DFT results

PBE+U predicts that FeV3O7 in R-3 has a unit-cell edge length a of 7.824 Å and a lattice parameter c of 14.59 Å.
LDA gives InGaN2 in P3m1 ((0001) biaxial strain, ε = -1.5%) a unit-cell edge length a of 3.274 Å, a lattice parameter c of 5.510 Å, a ρ_calc of 6.899 g/cc, an avg. NN distance rNN of 1.966 Å, a smallest first-neighbour distance of indium of 2.076 Å and a maximum distance from In to its first-shell neighbors of 2.145 Å.